Computed values

CoAl6 (Immm), (010) surface, 3.8 Å film by r²SCAN -> electronic DOS in a window of about ±0.2 eV centered on the Fermi energy 0.425 states/eV per atom
Co4Rh(110) (I4/m), 7.9 Å slab by r²SCAN -> electronic DOS in a window of about ±0.2 eV centered on the Fermi energy 0.839 states/eV per atom, spin polarisation in the vicinity of the Fermi level -64.63 %, largest single-site spin moment (m_max) 2.161 μ_B